Calculations on Tl4H3F (space group I4/mmm) (on the lattice of K4H3F) with r2SCAN+SOC yield a density of states within about 0.2 eV of the Fermi level of 0.128 states/eV per atom.
With r2SCAN+D3(BJ)-ATM, we obtain for HfCaK₂S₄ (space group P2/m, monoclinic) a calculated smallest direct gap of 1.630 eV.